{"formula": "InGeAsO6", "sg": "P42nm", "xc": "r2SCAN+rVV10", "conduction-band density of states effective mass [mₑ]": 0.23, "hole DOS mass [mₑ]": 1.67, "smallest splitting between the lowest and next conduction bands near the conduction band minimum [eV]": 2.14, "lightest principal electron mass [mₑ]": 0.21, "electron effective mass in the heaviest direction [mₑ]": 0.25, "absolute CBM offset between spin channels [eV]": 0.00}
{"formula": "Tb2KI7", "sg": "C2/m", "xc": "r2SCAN+rVV10", "conduction-band density of states effective mass [mₑ]": 4.01, "hole DOS mass [mₑ]": 10.09, "smallest splitting between the lowest and next conduction bands near the conduction band minimum [eV]": 0.01, "lightest principal electron mass [mₑ]": 2.58, "electron effective mass in the heaviest direction [mₑ]": 6.83, "absolute CBM offset between spin channels [eV]": 0.00}